Calculated properties

When Sc2Mn3Al [R-3m] is calculated with optB86b-vdW, the DOS near EF (about ±0.4 eV) is 0.985 states/eV per atom.
We ran AM05+U on MnGa2SbO8 [Cmmm] and found that its DOS near EF (about ±0.4 eV) is 0.392 states/eV per atom, its spin polarization near EF is 51.66 % and its highest spin magnetic moment among all atomic sites is 2.954 μ_B.
When PtNi2Al3 [Pmmm, no. 47] is calculated with r2SCAN+SOC, the DOS near EF (about ±0.4 eV) is 0.406 states/eV per atom.
We ran DFT-r2SCAN on a neutral Zn vacancy (site 2 of 4) in Mg3Zn8Ga [Cm] (36-atom cell) and found that its DOS near EF (about ±0.4 eV) is 0.279 states/eV per atom.